First-principles data

Sn<sub>4</sub>Ni<sub>4</sub>La<sub>3</sub> (#71) by r²SCAN => interband ε2 (0.5 eV) 61, interband ε2 (0.75 eV) 40, interband ε2 (1 eV) 23, interband ε2 (1.25 eV) 18, interband ε2 (1.5 eV) 17, interband ε2 (2 eV) 11
GaMg<sub>2</sub> (#190) by r²SCAN => interband ε2 (3 eV) 11, interband ε2 (5 eV) 2.0